Calculations on a Zn atom (bonded to 4 O; 3.51 Å from the defect) at an O vacancy with one H 2.2 Å away (charge -1; as H on metal; the missing O was bonded to 2 In and 1 Zn; the metals nearest to the vacant site are Zn at 1.7 Å, In at 1.7 Å, In at 1.9 Å, Zn at 3.1 Å and Zn at 3.5 Å) in amorphous InZnO_x (In/Zn = 1/1) with DFT-r2SCAN (remark: such values missed their lab check; a learned potential made the glass; it may ionize in a larger cell; metals trap two of the electrons, and in HSE06 such forms are almost never as stable as charge +1) yield a ⁶⁷Zn NQCC (C_Q) of 20.7 MHz and a η (EFG) of 0.59.
Calculations on the reaction Si-O + CH3OH → Si-OCH3 + H-O of one molecule with one Si-O bond in a-SiO2 with OH:Si = 1:6 (Si36O75H6 cell) (for cleavage of one 1.63 Å bond selected for a low transition-state energy, where the attacked Si has 4 O neighbors and the departing O has 2 Si neighbors, with an Si–O–Si angle of 138°) with PBE0-D3(BJ) on r2SCAN+rVV10 geometries (remark: the same calculation in r2SCAN+rVV10 missed its lab check on reaction energies; the glass is a bond-switching model) yield a product-state energy with the free molecule plus empty glass as the zero of energy (negative = more stable) of -0.38 eV.
With r2SCAN on r2SCAN+rVV10 geometries, we obtain for a Hf atom (bonded to 4 F, and to F of the surface) of intact adsorbed HfF4 on β-Si3N4(0001) slab with 6.0 F and 6.0 NH per nm² on its surface (adsorption density 0.67 nm⁻²) a ground-state Bader charge of Hf of 2.73 e, a q_Bader(Hf) with the core hole (hole charge included) of 3.00 e and a ΔN_Bader of the adsorbate (core-hole state minus ground state, overestimates charge transfer) of 0.08.
Calculations on the complex formed by Al-site Zr and Al-site Zn (Zr_Al–Zn_Al) in w-AlN (charge -1, spin 1/2, about Cs symmetry, nucleus: Al with 4 N at 1.84 to 1.90 Å, 3.26 Å from the atom with the most spin, mean of 2 alike) with PBEsol on HSE06 geometries (remark: the isotropic part lacks core polarization) yield an isotropic ²⁷Al HFCC of 15.3 MHz and a ²⁷Al anisotropic hyperfine constant b (A∥ = a + 2b) of 1.22 MHz.
With DFT-HSE06, we obtain for the complex formed by O-site N and Hf-site Al (N_O–Al_Hf) in HfO2 [Pca2_1] (charge -1, spin 1/2, on the O site with 3 Hf at a mean 2.10 Å, about C1 symmetry, nucleus: N with 1 Al at 1.97 Å and 2 Hf at 2.22 to 2.23 Å, part of the defect and with the most spin) (remark: the electron may be partly the host's own) a p-projected spin magnetization within the atom's PAW sphere of 0.535 electrons.
With PBE0-D3(BJ)/SMD//B3LYP-D4, we obtain for the cleavage of the Si–N bond of the silicon nitride cluster model SiF3-NHSiH3 by H3PO4 in aqueous solution (+1 explicit H2O, [etchant] = 1 M, associative route) (remark: this method missed its lab check) a ΔG(separated reactants → adduct IM3) at 25 °C of -22.4 kJ mol⁻¹, a free energy of the fourth TS referenced to the isolated reactants, Si-N breaking, 2 H transferred, T = 25 °C of 25.8 kJ mol⁻¹ and a Gibbs energy ΔG of the post-reactive complex relative to the reactants at infinite separation (25 °C) of -46.5 kJ mol⁻¹.
Calculations on the aqueous cleavage of the Ge-O bond of Ge(SiH3)3-OH (a cluster model of SiGe) by H3PO4 (3 further explicit waters, etchant at 1 mol/L, direct path with no adduct) with r2SCAN-D4/SMD//B3LYP-D4 (remark: this method missed its lab check; the change with temperature is unreliable) yield a log10 of the pseudo-first-order Eyring rate constant per bond in s⁻¹ at 80 °C and 1 mol/L etchant of 4.2 and a log10 of the pseudo-first-order Eyring rate constant per bond in s⁻¹ at 160 °C and 1 mol/L etchant of 3.8.
With ωB97M(2) with measured sublimation enthalpies and rev-vdW-DF2's formation energy of the solid, we obtain for the reaction 1/2 [ScCl3]2(g) + 5/4 SiH3Cl(g) → ScSi(s) + 1/4 SiHCl3(g) + 7/2 HCl(g) (remark: the same calculation in ωB97M-V missed its lab check) a ΔH_rxn(298 K) of 3.60 eV.
Calculations on the etch step (*C)3Si• + Cl2(g) → (*C)3SiCl + Cl(g) (the dangling bond taking Cl from Cl2) on H/4H-SiC(0001) at a coverage of one H on every surface Si site (computational cell spanning 0.98 nm² in the surface plane) with HSE06-D3(BJ)//r2SCAN+rVV10 with a ωB97M-V cluster correction (remark: not checked against measurements; on the hexagonally stacked one of this polytype's two terraces; without the halogen atom's spin-orbit coupling) yield a ΣE(isolated products) − ΣE(isolated reactants) of -2.54 eV.
Calculations on MgZnO2 in space group Pmc2₁ doped to 1.3×10²¹ cm⁻³ with Ge on the Mg sublattice (6.25% of sites) (ordered alloy, periodically repeated neutral dopants, lattice constants fixed at the undoped r2SCAN values, no SOC) with LAK on r2SCAN geometries (remark: not checked against measurements; the valence band edge is ill-defined) yield a dopant-induced energy shift of the lowest-lying state split from the valence-band edge of -0.080 eV, a Bloch spectral weight of the lowest level of the split VBM of 65 %, an energy of the second-lowest VBM-derived level in the doped crystal relative to the undoped VBM of 0.217 eV and a share of the valence-band-edge spectral weight in the second-lowest split level of 22 %.
Calculations on the surface reaction SiH(CH3)3(ads) → SiH(CH3)2(ads) + CH3(ads) on Ru(0001) at an initial CH3 coverage of 5.9 nm⁻² (1.02 nm² of surface per periodic cell) with harmonic transition-state theory on rev-vdW-DF2 (remark: this method missed its lab check on clean surfaces' barriers; any barrier to entering the layer is left out; only an estimate, as no saddle converged; may be too fast, as any rise to the separated fragments isn't counted) yield a log10 of the unblocked reaction probability per gas-surface encounter at 300 °C (no blocking by the layer) of -6.4.
Calculations on aqueous [V(SO4)(H2O)5]⁺ (octahedral, triplet, ligand bound by 1 sulfuryl O; ligand, in any protonation state: sulfate) with B3LYP-D4/C-PCM with no outer waters yield a harmonic wavenumber of the highest-frequency mode of 3808 cm^-1.
With ωB97M-V/SMD//B3LYP-D4 with no outer waters and a literature proton hydration energy, we obtain for the deprotonation of aqueous [Fe(C3H4N2)2(H2O)4]³⁺ to give [Fe(C3H4N2)2(OH)(H2O)3]²⁺ and H⁺ (ligand, in any protonation state: pyrazole) (remark: this method missed its lab check; the method's mean absolute error on like measurements is 4.1 log units) a pK_a at 25 °C of -7.2 and a standard Gibbs free energy of reaction at 25 °C of -41.0 kJ mol⁻¹.
With r2SCAN on r2SCAN+rVV10 geometries, we obtain for 2H-MoTe2 (P63/mmc) with V on 2% of the Mo sites (2.6×10²⁰ cm⁻³) (bulk layered crystal, periodic array of neutral dopants, at the undoped r2SCAN+rVV10 lattice, no spin-orbit coupling) (remark: not checked against measurements; the sampled k-points may miss some valleys) a distance of EF below the VB edge of 0.075 eV and a Fermi level position below the conduction band minimum of 0.930 eV.
Calculations on an O atom (bonded to 1 In and 3 Zn at 1.92 to 2.20 Å) in non-crystalline In–Ga–Zn oxide with [In]:[Ga]:[Zn] = 2:1:3 (pristine structure from quench run 4) with HSE06 on r2SCAN geometries (remark: such values missed their lab check; a learned potential made the glass) yield an oxygen-17 quadrupolar coupling C_Q of 1.80 MHz.
Calculations on Sc on Al's site in alpha-Al2O3 [R-3c] (charge -1, spin 1/2, about C1 symmetry, nucleus: Al with 6 O at 1.84 to 2.00 Å, 2.85 Å from the atom with the most spin) with DD-PBE0 on HSE06 geometries (remark: the isotropic part lacks core polarization) yield an isotropic ²⁷Al HFCC of 4.88 MHz and a ²⁷Al anisotropic hyperfine constant b (A∥ = a + 2b) of 0.61 MHz.